Crystal; Symmetry; Theory; Result
ErBaF5; C2/c; r²SCAN; "electron density of states mass 0.67 m_e; effective density of conduction states at 300 K 1.4e+19 per cm³; distance to the next conduction band 0.45 eV; hole mass 6.4 m_e; hole density of states mass 5.5 m_e; effective density of valence states at 300 K 3.3e+20 per cm³"
La2AuIn3; Pmm2; r²SCAN; "mean Bader charge (La) 1.42 e; mean Bader charge (Au) -1.22 e; mean Bader charge (In) -0.54 e"
LiYHfS4; Imma; r²SCAN; distance to the next valence band 0.06 eV
NbGaCa4O8; P21/c; r2SCAN + SOC; "valence spin splitting 0.00 meV; valence spin splitting coefficient α 0.00 eV Å; conduction spin splitting 0.00 meV; conduction spin splitting coefficient α 0.00 eV Å"